DFT results

* ScInS2 (R-3m): r²SCAN 11 component of the elastic stiffness tensor in Voigt notation 100 GPa, 12 component of the elastic stiffness tensor in Voigt notation 26.7 GPa, 13 component of the elastic stiffness tensor in Voigt notation 28.7 GPa, 33 component of the elastic stiffness tensor in Voigt notation 105 GPa, 44 component of the elastic stiffness tensor in Voigt notation 23.4 GPa, 14 component of the elastic stiffness tensor in Voigt notation 8.7 GPa